formula; space group; method; bulk elastic modulus [GPa]
Ni1 Rb1 Se2; I-4m2, No. 119; DFT-PBEsol; 35
I4 In1 Na1 Rb2; P2/m, No. 10; DFT-PBEsol; 14
Pt5Al; P-62m; PET-OMat-S (machine-learned potential); 221
Al3 Nb1 Ni2; P4/mmm, No. 123; DFT-PBEsol; 166
Ag2 Cu1 Pt3; P-3m1, No. 164; HSE12s; 178
Au2 Ga1 Sr1; R-3m, No. 166; HISS; 59
Ti2NP; R3m; MACE-MPA-0 (machine-learned potential); 213
Au1 Ba1 P3 Si2; P2₁/m, No. 11; MACE-MPA-0 (machine-learned potential); 36
In1 La1 Mg1 Zn2; I-4m2, No. 119; PET-OMat-S (machine-learned potential); 54
Lu1 N3 Zr2; P-3m1, No. 164; DFT-PBEsol; 241
Au1 Bi1 Sn1; P3m1, No. 156; DFT-PBEsol; 55
ordered In₀.₅Al₀.₅Se; Cc, No. 9; PET-OMAD-S (machine-learned potential); 24
C1 Nb1 S2 Ta1; C2/m, No. 12; rVV10; 74
Be4 Cd2 S3 Se3; P3m1, No. 156; PET-MAD-S 1.6 (machine-learned potential); 70
As1 Ba2 Bi1 Cd1; Cmc2₁, No. 36; MACE-MPA-0 (machine-learned potential); 27
Cd3 Ga2 In1 P3 Se3; Cm, No. 8; PET-OMAD-S (machine-learned potential); 61
boron trisulfide; Cmc2₁, No. 36; DFT-PBEsol; 77
CaMg2Zn3; P4/mmm; optPBE-vdW; 42
TiVW2; F-43m; DFT-HSE06; 235
Sn2Ge5C; Cmm2; PET-MAD-S 1.6 (machine-learned potential); 72
Mg1 O4 Sn3; Amm2, No. 38; rVV10; 34
Mg1 N1 Y3; Pm-3m, No. 221; PET-OMAD-S (machine-learned potential); 75
H4 La2 S2 Sr1; I4/mmm, No. 139; SOGGA; 68
Cr1 Hf2 Pd1; Fm-3m, No. 225; PET-OMat-S (machine-learned potential); 152
B2 ScIr; -; DFT-PBEsol; 184
Ag2Cu4AsPS8; Pm; MACE-MPA-0 (machine-learned potential); 56
C1 O1 Sc6 Zn2; Fm-3m, No. 225; DFT-HSE06; 103
Br2 I2 Pb1 Zn1; C2/m, No. 12; HSE06+D3(BJ); 21
Ba2CdCaSe4; P2/m; DFT-PBEsol; 48
Mo2InSn3; Fmm2; PET-OMat-S (machine-learned potential); 105
Cu2 Mg3 Tl1; P4/mmm, No. 123; DFT-HSE06; 52
As1 Ga2 In2 Sb3; P-4m2, No. 115; DFT-PBEsol; 50